Computed values

Calculations on Ag2HgI4 in P-42m with HSE06 hybrid DFT yield an electronic permittivity of 4.82, a refractive index of 2.20, a birefringence of 0.022, a reflectance below the gap of 0.140 and an electronic polarisability of 34.3 Å³ per formula unit.